Simulation summary

With LDA, we obtain for Ca4YScTe6 (#12) a density of states within about 0.4 eV of the Fermi level of 0.465 states/eV per atom. Calculations on MgGa2Se4 (R-3m) with PET-OMat-S+D3(BJ) (machine-learned potential) yield a formation energy of -0.77 eV per atom. Calculations on In3Ga3As2Sb4 (#25) with HSE06 (remark: doubtful: the gap is so narrow that the bands may be inverted) yield an electron effective mass of 0.02 electron masses. With r2SCAN+D3(BJ)-ATM, we obtain for InAl4Sb5 (#119) (-2.4% (001) biaxial strain) (remark: without LO-TO splitting) a highest zone-center phonon of 352 cm⁻¹. Calculations on Na2CuAsSe4 (I-42m) with v2-sregTM (remark: doubtful: the gap is so narrow that the bands may be inverted) yield a hole mass (harmonic mean over directions) of 1.563 m_e. Calculations on TiGeAs (I4mm) with PBEsol+DMFT yield a largest lasting moment of a d shell in the paramagnet of 0.000 μB, a largest instantaneous moment of a d shell of 1.634 μB and a mass enhancement of the quasiparticles of 1.108. Calculations on V6In2N (Fm-3m) with WC yield a density of states within about 0.2 eV of the Fermi level of 0.975 states/eV per atom. Calculations on LaAgO3 (#167) (at the lattice parameters of LaCuO3) with PBEsol yield a lowest optical phonon at the zone centre (negative if imaginary) of -105.7 cm⁻¹.